First-principles data

crystal  space group  system  functional  C44 [GPa]  νH  speed of sound (longitudinal, polycrystalline) [km s⁻¹]  polycrystalline transverse sound velocity [km s⁻¹]  elastic-constant Debye temperature TD [K]
AuPbSb  F-43m, No. 216  on the lattice of AuSnSb  DFT-PBEsol  10.31  0.414  3.169  1.211  139.2
BaSrCd2  R3m, No. 160  on the lattice of BaSrZn2  MACE-MPA-0 (machine-learned potential)  8.37  0.372  2.676  1.208  121.2
thallium antimony ditelluride  R3m, No. 160  -  DFT-PBEsol  21.07  0.291  2.786  1.513  156.9
Ta2Au2C  R-3m  -  MACE-MPA-0 (machine-learned potential)  35.19  0.354  3.614  1.719  230.5